Simulation summary

Compound, Space group, Theory, Remark, Result
Ag4 F48 Sb1 Ta7, "P1, no. 1", r²SCAN+D4, the magnetic order is undecided, largest atomic magnetic moment 0.62 μ_B; volume magnetization μ0M 0.05 T
Bi7 Ga16 Mn1 S32, "I4, no. 79", r2SCAN, the magnetic order is undecided, largest atomic magnetic moment 4.28 μ_B; volume magnetization μ0M 0.03 T; energetic preference for ferromagnetism over the lowest-lying alternative ordering 0.0 meV per magnetic atom
Ba16 Hf7 O32 Ru1, "P4/mmm, no. 123", PBEsol, the magnetic order is undecided, largest atomic magnetic moment 1.01 μ_B; volume magnetization μ0M 0.03 T; energetic preference for ferromagnetism over the lowest-lying alternative ordering 0.0 meV per magnetic atom
Fe19Si12O48, P-1, r2SCAN, -, largest atomic magnetic moment 3.79 μ_B; volume magnetization μ0M 0.05 T; energetic preference for ferromagnetism over the lowest-lying alternative ordering -66 meV per magnetic atom